{"compound": "orthorhombic cesium sulfate", "system": "substitutional Cd impurity at the Cs site (CdCs), Wyckoff position 4c at (0.33, 0.25, 0.91), growth conditions giving the defect its lowest formation energy", "method": "r2SCAN with HSE06 band edges", "formation energy (charge +1, Fermi level at VBM) [eV]": -1.56, "formation energy (charge 0, Fermi level at VBM) [eV]": 1.90, "formation energy (charge -1, Fermi level at VBM) [eV]": 5.16, "formation energy (charge -2, Fermi level at VBM) [eV]": 12.51}
{"compound": "CrZnN2", "space_group": "#33", "system": "(010) face, terminated by CrZnN2 over CrZnN2 and N", "method": "r²SCAN", "workfunction [eV]": 4.24}
{"compound": "W3ZrFr2O12", "space_group": "#5", "system": "Zr vacancy (VZr), in the growth limit that most favours this defect", "method": "r2SCAN with HSE06 band edges", "formation energy (charge +3, Fermi level at VBM) [eV]": 0.48, "formation energy (charge +2, Fermi level at VBM) [eV]": 2.39, "formation energy (charge +1, Fermi level at VBM) [eV]": 4.22, "formation energy (charge 0, Fermi level at VBM) [eV]": 6.18, "formation energy (charge -1, Fermi level at VBM) [eV]": 8.17, "formation energy (charge -4, Fermi level at VBM) [eV]": 14.31}
{"compound": "potassium hydrogen cyanamide", "space_group": "#19", "system": "(011) face, terminated by H over H and N", "method": "r2SCAN+rVV10", "surface energy γ [J m-2]": 0.30}
{"compound": "BaSrAg2Se2F2", "space_group": "P4mm", "system": "(100) surface, ending in SrAgSeF over BaAgSeF, from the bulk band edges", "method": "HSE", "ionisation energy [eV]": 4.92}
{"compound": "Sc0.5Hf0.5Ru", "space_group": "Pm-3m", "system": "random alloy", "method": "r²SCAN", "formation enthalpy [eV atom⁻¹]": -0.76}
{"compound": "CuSeO3", "space_group": "P-1", "system": "(01-1) surface, ending in Se (out of SeO) over O, half a plane of Cu, O (out of SeO) and O", "method": "r²SCAN", "directionally averaged tensile surface stress [N/m]": 0.1}
{"compound": "AuLaSe2", "space_group": "#57", "system": "(110) face, terminated by 2 Se over LaSe", "method": "r2SCAN+rVV10", "surface energy γ [J m-2]": 0.71}
{"compound": "sodium silicide", "space_group": "#15", "method": "r2SCAN with HSE06 band edges", "depth of the n-type pinning level below E_C [eV]": -0.21}
{"compound": "Sc2Pr2BaO7", "space_group": "#136", "system": "H at an interstitial site (H(i)), in the growth limit that most favours this defect", "method": "r2SCAN with HSE06 band edges", "remark": "further charges may be stable", "formation energy (charge +1, Fermi level at VBM) [eV]": -1.85, "formation energy (charge -1, Fermi level at VBM) [eV]": 4.54}
{"compound": "IrGe4", "space_group": "#152", "system": "neutral Ir vacancy (VIr), Ir-rich limit", "method": "r²SCAN", "energy of formation [eV]": 3.78}
{"compound": "SnB2O3F2", "space_group": "#157", "system": "substitutional N impurity at the O site (NO)", "method": "r2SCAN+rVV10 with HSE06 band edges", "remark": "further charges may be stable", "(-1/0) thermodynamic transition level above the valence band edge [eV]": 1.51, "(-1/0) thermodynamic transition level below the conduction band edge [eV]": 4.30}
{"compound": "SnVO5P", "space_group": "#2", "system": "(001) face, terminated by SnO over O, from the bulk band edges", "method": "HSE", "EA [eV]": 3.02}
{"compound": "CuC5N2H5I", "space_group": "P-1", "system": "(121) surface, ending in H over I, from the bulk band edges", "method": "HSE", "ionisation energy [eV]": 5.74}
{"compound": "FeB2O4", "space_group": "#2", "system": "(001) face, terminated by O over B, from the bulk band edges", "method": "r2SCAN+U", "EA [eV]": 3.09}
{"compound": "Cu2AlBS4", "space_group": "I-4", "system": "(110) surface, ending in CuBS2 over S, from the bulk band edges", "method": "HSE", "EA [eV]": 3.24}
{"compound": "Ni3Sn-type lanthanum trialuminide", "space_group": "#194", "system": "(0001) face, terminated by LaAl3 over LaAl3", "method": "r²SCAN", "La surface-atom displacement along the outward normal, referenced to the slab center [Å]": -0.07, "Al surface-atom displacement along the outward normal, referenced to the slab center [Å]": -0.10}
{"compound": "W2Zn2SrBa3O12", "space_group": "#160", "system": "substitutional La impurity at the Ba site (LaBa), at (0, 0, 0.5), Wyckoff 3a", "method": "r2SCAN with HSE06 band edges", "remark": "further charges may be stable", "no. of unpaired electrons for defect charge +1": 0.00, "no. of unpaired electrons for defect charge 0": 1}
{"compound": "orthorhombic Ca2Si", "space_group": "Pnma", "system": "B on Si's site", "method": "r2SCAN with HSE06 band edges", "PL band width W(300 K) for hole capture by the -1 state [eV]": 0.22}
{"compound": "La2O3", "system": "F migration by the vacancy mechanism, hexagonal, on O's site, paired with a vacancy of O, charge +3", "method": "RPA+ on HSE06's orbitals", "remark": "The guest and the vacancy have formal charges of one sign, so they may repel, and be kept together only by the definition; this method missed its lab check", "E_m in the (0 0 1) plane [eV]": 0.71}
{"compound": "In3Zr", "space_group": "#139", "system": "(112) face, terminated by In3Zr over In3Zr", "method": "r²SCAN", "directionally averaged tensile surface stress [N/m]": 1.4}
{"compound": "Zr3Eu5S12", "space_group": "#189", "system": "neutral S vacancy (VS), sulfur-rich environment, lattice site 3f at (x, y, z) = (0.53, 0, 0)", "method": "r²SCAN", "energy of formation [eV]": 1.59}
{"compound": "SrBi2B4O10", "space_group": "P-1", "system": "(001) surface, ending in O over O and BiO, from the bulk band edges", "method": "r²SCAN", "ionisation energy [eV]": 6.06}
{"compound": "Cd2ZnO3", "space_group": "Imm2", "system": "Dy on Cd's site, in the growth that favours it most", "method": "r2SCAN with HSE06 band edges", "remark": "further charges may be stable; Its formation energy is below zero at every Fermi level, so either the crystal takes up this defect in bulk, or a competing phase that would limit it isn't listed", "formation energy (charge +1, Fermi level at VBM) [eV]": -1.59, "formation energy (charge 0, Fermi level at VBM) [eV]": -0.34}